Calculations on Na$_{2}$Li$_{2}$CaP$_{2}$ [#166] with PET-OMAD-S+D3(BJ) (machine-learned potential) yield an average volume per atom of 17.9 Å^3/atom.

Calculations on Zr$_{2}$S [#194] with PET-OMat-S (machine-learned potential) yield an average volume per atom of 20.4 Å^3/atom.